Simulation summary

tetragonal Cs4PbSnGe2 [I-4, tetragonal] by r2SCAN → theoretical E_g 1.03 eV
tetragonal Ge2SiO6 [P42/mnm, tetragonal] by HSE06 → theoretical E_g 4.73 eV
SnO2 [P42/mcm] by the Bethe-Salpeter equation (on r2SCAN's bands) → BSE binding energy of the lowest singlet exciton 0.299 eV, exciton singlet–triplet splitting 102.6 meV, lowest bright exciton oscillator strength for optimally polarised light 1.3 per nm³, total oscillator strength per unit volume of the lowest-energy bright exciton 0.89 per nm³, energy of the first non-dark singlet exciton relative to the lowest singlet 0.000 meV, energy separation from S_1 to the first bright excitonic state 0.000 meV; vs lab value: SnO2 (rutile, P42/mnm): exciton binding energy = 0.033 eV (single crystal, 1.3 K, Rydberg of series n = 2 to 5, exciton absorption series)
hexagonal YSc2N [P63/mmc, hexagonal] by r2SCAN → ρ 4.03 g/cm^3, E_compound − E_competing phases 115 meV/atom, cohesive energy per atom 5.23 eV/atom, electronic DOS g(E_F) 0.45 per eV per atom
C29H4 [P-3m1] by r2SCAN+rVV10 → ρ 2.18 g/cm^3, E_compound − E_competing phases 14 meV/atom, cohesive energy per atom 7.08 eV/atom, electronic DOS g(E_F) 0.01 per eV per atom
rhombohedral InGeTe2 [R-3m, rhombohedral] by r2SCAN+rVV10, from the Fermi surface → mean plasma energy ħω_p 5.09 eV
RbTaO3 [Pm-3m] by r2SCAN → ρ 7.96 g/cm^3, E_compound − E_competing phases 24 meV/atom, cohesive energy per atom 6.25 eV/atom
rhombohedral SrMnO2 [R-3m, rhombohedral] by r2SCAN+U → ρ 5.26 g/cm^3